DFT results

Crystal, Symmetry, Functional, Remark, Result
Sn3S2Se4, P-3m1, optB88-vdW, -, heat of formation -0.4 eV/atom
NiPd4Al5, P4/mmm, PET-OMat-S (machine-learned potential), without LO-TO splitting, top zone-centre optical mode 342 cm⁻¹